Formula  Space group  System  Theory  Remark  Result
monoclinic Y₂Mo₄O₁₅  No. 14  O-site C, site 4e at 0.26 0.64 0.38, in the growth that favours it most  r2SCAN with HSE06 band edges  further charges may be stable  formation energy (E_F = E_g/2) 5.32 eV
Sr2MgMoO6  I4/m  (101) surface, ending in half a plane of Mg over O, from the bulk band edges  HSE06  -  E_vac − E_VBM 5.24 eV
orthorhombic MgZn₂S₃  No. 44  Zn-site Al, in the growth that favours it most  r2SCAN with HSE06 band edges  -  formation energy (E_F = E_g/2) -0.43 eV
Ba2ZrS4  I4/mmm  K on Ba's site, in the growth that favours it most  r2SCAN+rVV10 with HSE06 band edges  The perfect crystal gains by a distortion that a defect or a carrier set off in another calculation, so it is probably unstable at 0 K, and these numbers are for the undistorted form  formation energy (E_F = E_g/2) 0.63 eV